Calculations on ordered Cs₀.₂Rb₀.₈F (010) (C2/m, No. 12) (film thickness 8.0 Å) with DFT-LDA (remark: doubtful: it includes the strain energy of another functional's geometry) yield a surface energy σ of 0.49 J/m2. With GGA-PBEsol, we obtain for an I-on-Br substitution in Fr₂ScTlBr₆ (Fm3̄m, No. 225) (1 of 24 replaced) an energy of substitution of 0.57 eV. With GGA-PBEsol, we obtain for Fe₄CoPd₂Ni (P4mm, No. 99) a lowest zone-center optical phonon frequency (negative if imaginary) of 77.54 1/cm. Calculations on a neutral Si-on-Pd antisite defect in Ca₂Pd₂Si (Fdd2, No. 43) (30-atom simulation cell) with r2SCAN+SOC yield a density of states within about 0.4 eV of the Fermi energy of 0.354 states/eV per atom. With HSE, we obtain for a K-on-Rb substitution in α-RbN₃ (1 of 8 replaced) a theoretical largest gap near E_F of 5.514 eV and a theoretical energy gap between occupied and unoccupied states of 5.514 eV. Calculations on the (110) surface of W4Pt5Cu (P4/mmm) (7.7 Å film) with DFT-LDA yield a density of states within about 0.2 eV of the Fermi energy of 0.753 states/eV per atom. Calculations on a Ga-on-Cu substitution in Cu₂HgSiS₄ (Pmn2₁, No. 31) (1 of 8 replaced) with HSE yield a theoretical largest gap near E_F of 1.104 eV and a theoretical energy gap between occupied and unoccupied states of 0.000 eV. Calculations on ordered Mg₀.₇₅Zn₀.₂₅O (Cm, No. 8) with r²SCAN yield a cell volume per atom of 11.8 Å³/atom. Calculations on SnPb₅S₃Te₂Se (Cm, No. 8) with GGA-PBEsol (remark: doubtful: the gap is so narrow that the bands may be inverted) yield a hole effective mass (harmonic mean over directions) of 0.107 m₀. With r²SCAN, we obtain for Ta₂Ru₃Pd₃ (Pmmm, No. 47) a lattice parameter a of 3.892 angstrom, a b-axis length of 4.002 angstrom and a cell parameter along the c axis of 7.585 angstrom. With GGA-PBEsol, we obtain for the (001) surface of Co2Ag2Cu (C2/m) (16.6 Å film) a work function of 4.48 eV. With HSE, we obtain for a Sn-on-Sb substitution (site 1 of 4) in Al₇P₂AsSb₄ (R3m, No. 160) (1 of 16 replaced) (remark: doubtful) a cell spin magnetic moment of 0.000 μB and a maximum atom-resolved spin moment of 0.000 μB. Calculations on a Si-on-Ga substitution in LaRh₂GaGe (I4mm, No. 107) (1 of 5 replaced) with PET-OMat-S (machine-learned potential) yield an energy of substitution of -0.63 eV. With r²SCAN, we obtain for a two-dimensional (2D) nanosheet of CoTeBr (C2/m, No. 12) (5-layer-thick film) an EA of 4.47 eV. Calculations on Ti₂Pt₁₂ZnGa (I4/mmm, No. 139) with MS-B86bl (remark: doubtful: it includes the strain energy of another functional's geometry) yield a formation enthalpy of -0.73 eV per atom. With HSE, we obtain for ordered Mg₀.₅Cd₀.₅S₀.₅Te₀.₅ (Pmm2, No. 25) a lattice parameter a of 4.350 angstrom, a b-axis length of 4.369 angstrom and a cell parameter along the c axis of 6.079 angstrom.